r2SCAN run on Sc2FeSi2 in C2/m, monoclinic finished: bulk modulus = 110 GPa
PBE run on Hf2NiCu in Pm, monoclinic, treated as non-magnetic finished: bulk modulus = 138 GPa
PBE run on CoOs4Ir4 in I4/mmm, tetragonal finished: bulk modulus = 350 GPa
r2SCAN+rVV10 run on Ba2BiRhN2 in Cmmm, orthorhombic, treated as non-magnetic finished: bulk modulus = 55 GPa